First-principles data

clean (0001) surface of ruthenium, reaction HfCp2Cl2 → Hf(C5H5)2Cl* + Cl* (HfCp2Cl2 = dichlorobis(cyclopentadienyl)hafnium), 1.01 nm² cell
functional: r²SCAN+rVV10
remark: not checked against measurements; other bonds change too
ΔE_rxn (separated reactants → adsorbed products): -2.69 eV

(101̄0) face of AlN whose topmost Al atoms each carry one NH₂ and whose topmost N atoms each carry one H, band of the antisymmetric N-H stretch of weakly hydrogen-bonded NH2 bonded to Al (6 modes per cell) at the reacting site before the step N-H* + HfCl4 → N-HfCl3* + HCl, 0.9 nm² cell
functional: GGA-PBEsol
remark: not checked against measurements
out-of-plane IR intensity per cell: 4.5 km/mol

Sc_Al substitutional defect at the 180° DW on (101̄0) in wz-AlN, the zigzag inversion boundary IDB*, at +4% biaxial strain across the polar axis, charge 0, one defect per 94 Å² of wall
functional: r²SCAN+rVV10
remark: not checked against measurements
trapping energy of the defect at the domain wall, positive if attractive: 0.164 eV
absolute energy difference between the two domains: 0.000 eV

amorphous Si₃₆F₈O₆₈ representing fluorosilicate glass (SiOF) with 7 at.% F, reaction Si-O + NH3 → Si-NH2 + H-O of one molecule with one Si-O bond, at one 1.63 Å bond picked for a low transition state and for a low product, with the attacked Si bonded to 4 O, and the leaving O to 2 Si at an angle of 123° to the bond, before the molecule comes
functional: r²SCAN+rVV10
remark: the glass is a bond-switching model
attacked-Si Bader charge: 3.26 e
Bader charge of the leaving oxygen: -1.63 e

otherwise H-terminated Si(001)-(2×1), reaction Si4H10(g) → Si2H5* + Si2H5* (dissociative adsorption) at the two atoms of one dimer (bare Si and bare Si), 2.36 nm² cell
functional: r²SCAN+rVV10
length of the shorter of the two new Si–Si bonds in the product: 2.34 Å
newly formed Si–Si bond length in the product (longer of two): 2.36 Å

CuAl2 in I4/mcm, free-standing 0.62 nm diameter [110] nanowire, 18 atoms per repeat, as Al12Cu6
functional: PBEsol on rescaled r²SCAN geometries
remark: not checked against measurements; run without spin, though it may be magnetic
excess energy with respect to bulk at 0 K: 0.968 eV per atom
(E − E_bulk)/A at 0 K (A the nominal surface area): 1.67 J/m2

gas-phase dissociative electron attachment e⁻ + SnMe3(NH2) → SnMe3⁻ + NH2
functional: r²SCAN-D4//ωB97X-D3(BJ)
remark: not checked against measurements
reaction threshold energy from thermochemistry at 0 K: 1.56 eV

helium–scandium neutral-atom pair in isolation, lowest electronic state found, relative to the separate atoms
functional: scalar-relativistic Hartree-Fock
remark: not checked against measurements
energy relative to the separated atoms at R = 3.25 Å: 0.112 eV
energy relative to the separated atoms at R = 3.5 Å: 0.071 eV

InGaZnO4 in P2/m, Fe on Ga's site, with its cations ordered, in its lowest form at each charge
functional: r²SCAN
remark: the supercell may bias an open shell's anisotropy; not checked against measurements
strain derivative of the defect formation energy, dE_f/dε, for biaxial tension in the (001) plane, q = +1, E_F at the VBM: 3 meV/%
slope of defect formation energy vs. tensile strain, uniaxial stress along [100], charge +1, Fermi level at the valence band edge: -12 meV/%

SiHOC(CH₃)(CHC(CH₃)(O))(ads) → SiOC(CH₃)(CHC(CH₃)(O))(ads) + H(ads) on Mo(321)
functional: rev-vdW-DF2
remark: this method missed its lab check
activation energy from the adsorbed reactant: 0.04 eV

unsupported 6-cation-layer (001) slab cleaved from ferroelectric o-ZrO₂ (Pca21), polar axis c, with 2 H2O taken up on each face and 1 × (H⁺ taken off on the positive face and H⁺ added on the negative face) per 27 Å² cell
functional: r²SCAN+rVV10
remark: not checked against measurements
average cation–OH bond length for 2-fold coordinated OH on the negative polar surface: 2.20 Å
average Bader charge of OH coordinated to 2 cations on the negatively polarized surface: -0.69 e
average bond length of H₂O coordinated to 1 cation on the negatively polarized surface: 2.28 Å
⟨q_Bader⟩ for H₂O coordinated by 1 cation on the negative polar face: -0.02 e

Cl-terminated Si₀.₅Ge₀.₅(100)-(2×1) (one Cl per dimer atom), reaction SiH3Me → SiH2Me* + H* (SiH3Me = methylsilane), 1.22 nm² cell, gas at 10 Pa
functional: transition-state theory on rev-vdW-DF2//r²SCAN+rVV10
remark: this method missed its lab check on sticking probabilities; one random arrangement of the alloy; the product can fall back, so it assumes a further step that takes 1 s; with estimated vibrations
lg(r_net / s⁻¹) per site, competing pathways excluded, T = 150 °C: -18.2
lg(r_net / s⁻¹) per site, competing pathways excluded, T = 250 °C: -17.0
lg(r_net / s⁻¹) per site, competing pathways excluded, T = 350 °C: -16.3
lg(r_net / s⁻¹) per site, competing pathways excluded, T = 450 °C: -15.7

wurtzite-structure Al₀.₇₅Sc₀.₂₅N with 8.33% of its cation sites occupied by Lu, stress-free, one quasi-random Al32Sc12Lu4N48 cell
functional: GGA-PBEsol
remark: the same calculation in HSE06 missed its lab check
computed E_gap (counting any defect levels): 3.28 eV

Al(CH₃CH(CH₂)CH₃)(CH₃) adsorbed at the (110) face of Al₃Ti with Al termination
functional: rev-vdW-DF2
remark: some starts fell apart, so it may be short-lived
shortest Al-Ti distance (adsorbate Al, surface Ti): 2.88 Å
shortest bond from adsorbate Al to surface Al: 3.02 Å
longest aluminum-carbon bond length in the adsorbate: 2.01 Å
longest carbon-carbon bond length in the adsorbate: 1.54 Å

wurtzite GaN with 8.33% Zn and 8.33% Zr on the cation sublattice, stress-free, one quasi-random Ga40Zn4Zr4N48 cell
functional: r²SCAN+rVV10
mean in-plane Born effective charge of N (plane normal to c): -2.71 e
mean Z*_zz of N (z ∥ c): -2.88 e

aqueous-phase scission of the germanium–silicon bond in GeH(GeH₃)(SiH₃)-SiH₃ (a molecular model for SiGe) by the HF₂⁻ ion, 3 further explicit waters, etchant at 1 mol/L, direct path with no adduct
functional: r²SCAN-D4/SMD//B3LYP-D4
remark: this method missed its lab check
relative Gibbs energy of the pre-reactive complex (25 °C, separated reactants as zero): 27.8 kJ mol⁻¹
Gibbs energy of the transition state relative to the separated reactants (Si-F forms, Ge-F forms, Ge-Si breaks and H transfer, 25 °C): 167.8 kJ/mol
ΔG(separated reactants → product complex) at 25 °C: 37.5 kJ mol⁻¹

MoC in P-6m2, interstitial Cu
functional: optB86b-vdW on r²SCAN geometries
remark: not checked against measurements
heat of solution of Cu from bulk copper: 5.86 eV

boron nitride in F4̄3m, interstitial H, charge +1, atom: B with 1 H at 1.40 Å and 3 N at 1.46 to 1.51 Å, 1.4 Å from the defect
functional: r²SCAN
B Bader charge q (ground state): 2.18 e
defect-induced change in the Bader charge on boron: -0.01 e

rutile TiO₂ with 1 Ti replaced by La and 1 O by F in a supercell of 8 formula units, lowest arrangement found, stress-free, space group P1, the ideal rutile cell's axes a ≤ b
functional: r²SCAN+rVV10
remark: not checked against measurements; the rutile cell is partly reconstructed; undoped rutile TiO2 comes out much too soft; includes local shifts around the defects
site-averaged Ti polar displacement δ_a: 0.037 Å
average polar shift of Ti in the b direction: 0.036 Å
average c-axis polar displacement of titanium atoms: 0.001 Å

dissociation of adsorbed Hf(NH₂)Cl₄ into adsorbed Hf(NH)Cl₄ and H on the Hf/N-terminated HfN(100) surface
functional: optB88-vdW//rev-vdW-DF2
remark: this method puts whole depositions too far uphill; the program warned about an electronic state
ΔE_r (each adsorbed species calculated separately): -0.34 eV

sulfur–gold neutral-atom pair in isolation, lowest electronic state found, spin-unrestricted
functional: scalar-relativistic r²SCAN
number of unpaired electrons (n_α − n_β) at r = 1.3 Å: 1
number of unpaired electrons (n_α − n_β) at r = 1.4 Å: 1
number of unpaired electrons (n_α − n_β) at r = 1.5 Å: 1
number of unpaired electrons (n_α − n_β) at r = 1.6 Å: 1
number of unpaired electrons (n_α − n_β) at r = 1.8 Å: 1
number of unpaired electrons (n_α − n_β) at r = 2 Å: 1

free-standing HfO₂ slab (parent phase: monoclinic P21/c, orientation: (1̄11), cation layers: 5), with 3 HCl taken up on each face per 44 Å² cell
functional: r²SCAN+rVV10
remark: not checked against measurements; sensitive to the arrangement of H; the k-mesh can miss a band edge
mean ionization potential (IP) of the top and bottom surfaces: 8.08 eV
depth of the conduction band minimum below the vacuum level, averaged over both faces: 4.13 eV
computed E_gap (counting any surface states): 3.95 eV

gas-phase reaction BMe2(OtBu) → BMe2 + OtBu
functional: PBE0-D3(BJ)
remark: not checked against measurements
reaction enthalpy for bond cleavage at 298 K: 538.6 kJ mol⁻¹
reaction entropy at a temperature of 298 K and a pressure of 1 bar: 192 J/(mol K)

β-phase Si₃N₄ (0001) surface with areal densities of 6.0 NH₂/nm² and 6.0 NH/nm², band of the N-N stretch of NH2 bonded to N (mixed with the skeletal bend at Mo bonded to four F and two N; one mode per cell) at the reacting site after the step N-MoF5* + N2H4 → N-MoF4(NHNH2)* + HF (earlier: MoF6 binds at N-H and loses F as HF; one surface proton had also moved), 1.5 nm² cell
functional: r²SCAN+rVV10
remark: not checked against measurements; the product may have lower forms
out-of-plane IR intensity per cell: 1.8 km/mol

aqueous cleavage of the Si-O bond of Si(OSiH3)2(CH3)-OSiH3 (a cluster model of a low-k organosilicate) by water (helped by NH4⁺), 3 further explicit waters, etchant at 1 mol/L, associative path
functional: PBE0-D3(BJ)/SMD//B3LYP-D4
remark: this method missed its lab check; in ωB97M-V/SMD it lies below a neighboring minimum, so is no barrier from that side
relative Gibbs energy of TS2 (Si-O cleavage and H transfer, 25 °C, separated reactants = 0): 101.3 kJ mol⁻¹

thermal ALD of NiSi2 on Si-terminated NiSi2(111) from NiCl2, then Si2H6, doses: 10 Pa for 2 s then 100 Pa for 10 s, with 5 s purges
functional: a mean-field microkinetic model on optB88-vdW//rev-vdW-DF2 (worse than guessing on published processes)
remark: this model missed its lab check; growth from the precursor alone may be false; some by-products' volatility is assumed; saturation is unsure, as dense layers rebuild the surface; self-limited growth, off the film's composition
net Ni atom uptake per ALD cycle at 100 °C: 0.49 atoms/nm²
net Si atom uptake per ALD cycle at 100 °C: 0.26 atoms/nm²

amorphous phase of In-Ga-Zn-O with 4:2:3 cation stoichiometry, In atom (neighbours O at 2.11, 2.13, 2.20, 2.33 and 2.34 Å; H at 1.81 Å; nearest metal Ga at 2.97 Å; 1.81 Å from the defect) at an O vacancy holding two H (charge 0; as two H on metals; the missing O was bonded to 3 In and 1 Zn; nearest metals Zn at 2.1 Å, In at 2.2 Å, In at 2.3 Å, In at 2.5 Å and Zn at 3.1 Å)
functional: r²SCAN
remark: not checked against measurements; a learned potential made the glass; with the core hole its sign may differ
ΔE_B(In 1s, initial state) with respect to the pristine-film In average: 0.07 eV
initial-state chemical shift of the In 1s XPS binding energy from the same atom's defect-free value: 0.04 eV

gaseous GeH3F, name: fluorogermane
functional: binary-encounter-Bethe (BEB) theory on Hartree-Fock orbitals with an ωB97M-V threshold
remark: not checked against measurements
total electron-impact ionization cross section at 15 eV: 0.508 Å²
total electron-impact ionization cross section at 20 eV: 1.58 Å²
total electron-impact ionization cross section at 30 eV: 3.35 Å²
total electron-impact ionization cross section at 50 eV: 4.78 Å²
total electron-impact ionization cross section at 70 eV: 5.12 Å²
total electron-impact ionization cross section at 100 eV: 5.05 Å²

alpha-quartz silica, Cd atom occupying a Si lattice site, net spin 1 μB at charge +1 and 0 μB at charge 0
functional: HSE06
remark: it has rearranged away from the named sites; the same atoms are lower as another defect; such barriers missed their lab check, and real ones can be far lower
classical hole capture barrier at charge 0 from the configuration coordinate diagram: 0.03 eV
Marcus activation energy for hole capture by the defect in charge state 0: 0.00 eV

gaseous RuCpCl(CO)⁻, anion of: carbonylchloro(cyclopentadienyl)ruthenium
functional: ωB97M-V//ωB97X-D3(BJ)
spin multiplicity of the ground state: 2

breaking of the Si-Si bond in SiH₂-SiH₂ by HF₂⁻ in water (amorphous silicon modeled as the ring SiH₂(SiH₂)₃), 3 further explicit waters, etchant at 1 mol/L, associative path
functional: B3LYP-D4/C-PCM
remark: this method missed its lab check
rise in G at 25 °C evaluated between the same two points as the ωB97M-V barrier: 76.5 kJ mol⁻¹

antipolar orthorhombic (Pbca) HfO2 with Gd on 3.12% of the cation sites and Ta on 3.12% of the cation sites, stress-free, one quasi-random Hf30GdTaO64 cell
functional: GGA-PBEsol
remark: not checked against measurements
pseudocubic short-axis length: 4.999 Å
middle pseudocubic lattice parameter: 5.054 Å
length of the longest pseudocubic cell edge: 5.223 Å